Simulation summary

DFT (r2SCAN) gives Ta$_4$NiSi [P4/mcc] a transport spin polarization (negative if minority spins dominate) of 0.0 %, a minimum plasma energy ħω_p over all directions of 2.07 eV, an intraband plasma frequency maximised over crystal directions of 3.16 eV, a ρλ product of 20.6 10⁻¹⁶ Ω m², a resistivity–mean free path product along the most favorable axis of 14.1 10⁻¹⁶ Ω m² and a worst-axis ρλ product of 26.8 10⁻¹⁶ Ω m².

DFT (r2SCAN) gives NbTeSe [P3m1] a density of 6.43 g/cm^3, an energy relative to competing phases of 56 meV atom⁻¹, an atomization energy per atom of 4.47 eV/atom and a total DOS at the Fermi energy of 0.51 per eV per atom.